DFT results

At the SevenNet-0 (machine-learned potential) level, Ga2Al3PBi4 (space group R3m) shows a shear modulus (Hill average) of 13.41 GPa, a Young's modulus (Hill average) of 36.29 GPa, an elastic constant C11 of 57.01 GPa, an elastic constant C12 of 30.98 GPa, an elastic constant C13 of 31.52 GPa and an elastic constant C33 of 69.40 GPa.